## dimerized Si(100) (2×1) with a monolayer of F, one on each dimer atom, surface Si atom (bonded to F and 3 Si, and to N of the adsorbate; 1.3 Å below the adsorbate-free surface's top heavy atom) beside intact adsorbed N2H4, adsorbed at a surface density of 0.85 × 10¹⁴ per cm²
HSE06 ΔSCF on r2SCAN+rVV10 geometries results
binding energy E_b of the silicon 2p3/2 level with respect to the vacuum level of the surface without adsorbates (calibrated to one measured line): 107.09 eV
Si 2p3/2 CLS relative to the substrate component: 1.37 eV

## dried a-SiO2 with strained, exposed Si atoms and 1.4 free OH groups per nm², surface Si atom (bonded to 4 O, and to N of the adsorbate; 1.5 Å below the adsorbate-free surface's top heavy atom) beside intact adsorbed imidazole, adsorbed at a surface density of 0.69 × 10¹⁴ per cm²
r2SCAN ΔSCF on r2SCAN+rVV10 geometries results
remark: its lab check passed, but had no case like this; one small patch, and a learned potential made the glass; the surface is metastable, as it has a lower form
binding energy E_b of the silicon 2p3/2 level with respect to the vacuum level of the surface without adsorbates (calibrated to one measured line): 109.18 eV
Si 2p3/2 CLS relative to the substrate component: 0.37 eV
initial-state component of the Si 2p3/2 binding energy shift with respect to the substrate line: 0.64 eV
final-state contribution to the Si 2p3/2 core-level shift relative to the substrate peak: -0.27 eV